* gas-phase reaction of RhF₆ with CH₃C(O)OH to form Rh(CH₃C(O)O)F₅ by proton transfer and HF elimination: r2SCAN-D4//ωB97X-D3(BJ) (remark: the same calculation in ωB97M-V missed its lab check on transition metals' reaction enthalpies) 298 K reaction enthalpy -39.8 kJ/mol
* gas-phase ligand exchange between SiCl₂(CH₃)₂ and Al(CH₃)₃ to form SiCl(CH₃)₃ and Al(CH₃)₂Cl: PW6B95-D3(BJ)//ωB97X-D3(BJ) (remark: not checked against measurements) 298 K reaction enthalpy -74.0 kJ/mol
* gas-phase silylation Cu(iPr-amd) + SiH2Cl2 → Cu(SiHCl2) + HiPr-amd, HiPr-amd: N,N'-diisopropylacetamidine, iPr-amd: N,N'-diisopropylacetamidinate: PBE0-D3(BJ)//ωB97X-D3(BJ) (remark: not checked against measurements) 298 K reaction enthalpy -22.0 kJ/mol
* gas-phase reaction of AlH(CH₃)₂ with CH₃C(O)OH to form Al(CH₃C(O)O)(CH₃)₂ by proton transfer and H₂ elimination: PBE0-D3(BJ)//ωB97X-D3(BJ) 298 K reaction enthalpy -201.6 kJ/mol